DFT results

## orthorhombic Fe₃Ni (0 1 0) (space group Cmmm, no. 65), 7.8-Å-thick slab
GGA-PBEsol results
density of states within about 0.2 eV of the Fermi level: 0.986 states/eV per atom
spin polarisation near the Fermi level: -34.95 %
largest spin moment on one atom: 2.731 μB

## osbornite (TiN), (0 0 1) slab, 8.3-Å-thick slab
r²SCAN results
density of states within about 0.2 eV of the Fermi level: 0.496 states/eV per atom

## B2 ScRu (1 1 0), 9.1-Å-thick slab
GGA-PBE results
density of states within about 0.2 eV of the Fermi level: 1.002 states/eV per atom

## orthorhombic Co₃B (0 0 1) (space group Pnma, no. 62), 10.9-Å-thick slab
r²SCAN+rVV10 results
density of states within about 0.2 eV of the Fermi level: 0.729 states/eV per atom
spin polarisation near the Fermi level: -56.56 %
largest spin moment on one atom: 1.820 μB

## monoclinic MgAl₅ (0 1 0) (space group C2/m, no. 12), 7.3-Å-thick slab
GGA-PBEsol results
density of states within about 0.2 eV of the Fermi level: 0.481 states/eV per atom

## orthorhombic NbMo₅ (0 1 0) (space group Cmmm, no. 65), 6.7-Å-thick slab
GGA-PBE results
density of states within about 0.2 eV of the Fermi level: 0.948 states/eV per atom

## orthorhombic Mn₂Co (0 0 1) (space group Fmmm, no. 69), 6.0-Å-thick slab
GGA-PBEsol results
density of states within about 0.2 eV of the Fermi level: 2.128 states/eV per atom
spin polarisation near the Fermi level: 19.49 %
largest spin moment on one atom: 1.726 μB

## Nb2WCN2 (space group P3m1)
GGA-PBE results
density of states within about 0.2 eV of the Fermi level: 0.187 states/eV per atom

## rutile-type IrO₂ (0 0 1), 7.9-Å-thick slab
DFT-LDA results
density of states within about 0.2 eV of the Fermi level: 0.861 states/eV per atom

## orthorhombic Ag₂Cd (space group Immm, no. 71)
vdW-DF-cx results
density of states within about 0.2 eV of the Fermi level: 0.303 states/eV per atom

## orthorhombic Ti₂GaAl (space group Pmmm, no. 47)
r²SCAN results
density of states within about 0.2 eV of the Fermi level: 0.736 states/eV per atom
mean Fermi velocity: 3.577 10⁵ m/s

## hexagonal AuCu (112̄0) (space group P6̄m2, no. 187), 8.6-Å-thick slab
GGA-PBE results
density of states within about 0.2 eV of the Fermi level: 0.342 states/eV per atom

## Pd2SiGe (space group P21)
GGA-PBEsol results
density of states within about 0.2 eV of the Fermi level: 0.306 states/eV per atom

## Pt2GeSi, (100) film, about 7 Å thick ({110} on the underlying tetragonal axes), with Ta for the outermost Ge
GGA-PBE results
density of states within about 0.2 eV of the Fermi level: 0.451 states/eV per atom

## tetragonal Fe₂AsCl (space group P4mm, no. 99), free-standing 2D crystal, thickness of 2 layers
rev-vdW-DF2 results
density of states within about 0.2 eV of the Fermi level: 0.506 states/eV per atom
spin polarisation near the Fermi level: 31.80 %
largest spin moment on one atom: 2.311 μB

## fcc Cu (3 1 1), 7.5-Å-thick slab
GGA-PBEsol results
density of states within about 0.2 eV of the Fermi level: 0.339 states/eV per atom

## ZrS, (101̄0)-cut slab, film thickness ~12 Å
GGA-PBEsol results
density of states within about 0.2 eV of the Fermi level: 0.540 states/eV per atom

## TiTaSi2 (space group P-6m2), (010) surface, 8.7 Å film
GGA-PBEsol results
density of states within about 0.2 eV of the Fermi level: 0.705 states/eV per atom

## pyrite-type PtBi2 (space group Pa-3), (001) surface, 10.1 Å film
rev-vdW-DF2 results
density of states within about 0.2 eV of the Fermi level: 0.419 states/eV per atom

## tetragonal MgZnSe₂ (1 1 0) (space group P4/mmm, no. 123), 10.9-Å-thick slab
GGA-PBEsol results
remark: doubtful
density of states within about 0.2 eV of the Fermi level: 0.084 states/eV per atom

## In2GaTe2Se (space group P3m1), (11-20) surface, 4.2 Å film
revPBE results
density of states within about 0.2 eV of the Fermi level: 0.289 states/eV per atom

## WHfO4 (space group Pmmm), (010) surface, 10.3 Å film
r²SCAN results
density of states within about 0.2 eV of the Fermi level: 0.326 states/eV per atom

## orthorhombic Ga (0 1 0) (space group Cmce, no. 64), 3.8-Å-thick slab
DFT-LDA results
remark: doubtful
density of states within about 0.2 eV of the Fermi level: 0.390 states/eV per atom

## Fe₃Co₂, (0001)-cut slab, ~8 Å thick ({111} of the parent cubic lattice)
DFT-LDA results
density of states within about 0.2 eV of the Fermi level: 1.025 states/eV per atom
spin polarisation near the Fermi level: -58.25 %
largest spin moment on one atom: 2.545 μB